Computed values

GGA-PBEsol gives the band of the scissor of CH2 bonded to C and Si (one mode per cell) at the reacting site after the step O-H* + Si(nPr)Cl3 → O-Si(nPr)Cl2* + HCl on low-cristobalite SiO2(101) (single-silanol coverage: 4.9 nm⁻²) (supercell cross-section 1.6 nm²) (remark: not checked against measurements; the product may have lower forms) an infrared intensity (per cell, field normal to the surface) of 3.1 km/mol.
GGA-PBEsol predicts that the band of the bend of CH bonded to two C and Hf (the 6th highest in wavenumber of 6 such; 3 modes per cell) at the reacting site after the step Si-H* + HfCp(NMe2)3 → Si-Hf(C5H5)(NMe2)2* + HNMe2 on Si(100)-(2×1), with one H on each dimer atom (1.2 nm² cell) (remark: not checked against measurements; the product may have lower forms) has an infrared intensity (per cell, field normal to the surface) of 18 km/mol.
GGA-PBEsol predicts that the band of the scissor of NH2 bonded to Al and Hf (one mode per cell) at the reacting site after the step N-H* + Hf(NEtMe)4 → N-Hf(NEtMe)3* + HNEtMe on (10-10) face of AlN whose topmost Al atoms each carry one NH2 and whose topmost N atoms each carry one H (supercell cross-section 0.9 nm²) (remark: not checked against measurements; the product may have lower forms; rough, from few k-points) has an infrared intensity (per cell, summed over both in-plane directions) of 20 km/mol.
GGA-PBEsol predicts that the band of the antisymmetric C-H stretch of CH3 bonded to N (the highest in wavenumber of 3 such; one mode per cell) at the reacting site after the step N-H* + HfCp(NMe2)3 → N-Hf(C5H5)(NMe2)2* + HNMe2 on β-Si3N4(0001) with 6.0 NH2 and 6.0 NH per nm² (1.5 nm² cell) (remark: not checked against measurements; the product may have lower forms) has an infrared intensity (per cell, field normal to the surface) of 0.2 km/mol.
r2SCAN+rVV10 gives the band of the bend of GeH bonded to two Ge (the higher in wavenumber of 2 such; one mode per cell) at the reacting site after the step H* + H* → H2(g) (with both atoms from the first of two neighbouring top atoms that aren't dimerised (GeH-H and GeH-H); each site atom also has an outer H) on H-covered Ge(001)-2×1 (2.6 nm² cell) (remark: not checked against measurements; this method's intensities are noisy on Si and Ge, and weak ones by twofold or more; the product may have lower forms) an infrared intensity (per cell, field normal to the surface) of 0.0 km/mol.
GGA-PBEsol predicts that the band of the O-H stretch of hydrogen-bonded OH bonded to two Al (one mode per cell) at the reacting site after the step O-MoF5* + H2O → O-MoF4(OH)* + HF (earlier: MoF6 binds at O-H and loses F as HF) on hydroxyl-terminated α-Al2O3(0001) (15.3 μ-OH/nm²) (supercell cross-section 1.4 nm²) (remark: not checked against measurements; the product may have lower forms) has an infrared intensity (per cell, field normal to the surface) of 110 km/mol.
GGA-PBEsol gives the band of the antisymmetric Hf-O stretch of O bonded to three Hf (mixed with the bend of OH bonded to three Hf; skeletal bend at Hf bonded to six O; the highest in wavenumber of 3 such; one mode per cell) at the reacting site after the step O-H* + HfCl4 → O-HfCl3* + HCl on hydroxylated monoclinic HfO2(001), with 7.6 bridging OH per nm² (1.1 nm² cell) (remark: not checked against measurements; the product may have lower forms; rough, from few k-points) an infrared intensity (per cell, summed over both in-plane directions) of 28 km/mol.
rev-vdW-DF2 gives the band of the bend of SiH bonded to two Ge and Si (2 modes per cell) at the reacting site after the step Si2H6(g) → Si2H5* + H* (at the two atoms of one dimer (bare Si and bare Si)) on clean Si0.25Ge0.75(001)-2×1 (supercell cross-section 2.5 nm²) (remark: not checked against measurements; the product may have lower forms) an infrared intensity (per cell, field normal to the surface) of 0.1 km/mol.